Calculated properties

SnZnSSe, sheet; DFT (PBEsol); lattice parameter a: 3.925 Å; unit-cell edge length b: 4.589 Å; avg. NN distance rNN: 2.402 Å; thickness between the outermost atoms: 2.616 Å; d_min(S–first shell): 2.279 Å; distance from sulfur to the furthest atom in its first coordination sphere: 2.279 Å
MnFeCo2 [P2/m]; DFT (PBEsol); net magnetization: 2.03 μB/atom